formula  system  theory  result
polar o-Hf0.5Zr0.5O2 co-doped on the cation sublattice with In (12.5%) and Nb (12.5%)  cell and ions relaxed to zero stress, single Hf12Zr12In4Nb4O64 SQS cell  r2SCAN+rVV10  mean Bader charge of In 2.03 e; mean Bader charge of Hf 2.73 e; mean Bader charge of Zr 2.69 e; mean Bader charge of Nb 2.88 e; mean Bader charge of O -1.32 e
In-doped m-Hf0.5Zr0.5O2 (P21/c), 18.8 cat% In, with 4.69% compensating O vacancies  cell and ions relaxed to zero stress, single Hf13Zr13In6O61 SQS cell  r2SCAN+rVV10  mean Bader charge of In 2.00 e; mean Bader charge of Hf 2.71 e; mean Bader charge of Zr 2.68 e; mean Bader charge of O -1.34 e
In-doped m-HfO2 (P21/c), 6.25 cat% In, with 1.56% compensating O vacancies  +2% biaxial strain relative to the polar phase's (111) plane, lowest-energy orientation for this phase, one Hf30In2O63 SQS cell  r2SCAN+rVV10  mean Bader charge of In 1.99 e; mean Bader charge of Hf 2.72 e; mean Bader charge of O -1.36 e